## C₁₀H₇N₃O [#2]
r²SCAN+rVV10 results
conduction-band density-of-states effective mass: 4.7 m_e
conduction-band effective DOS at 300 K: 2.6e+20 cm^-3
energy distance from the lowest conduction band to the next: 0.29 eV
hole effective mass: 5.3 m_e
valence band DOS mass: 6.9 m_e
valence-band effective DOS at 300 K: 4.5e+20 cm^-3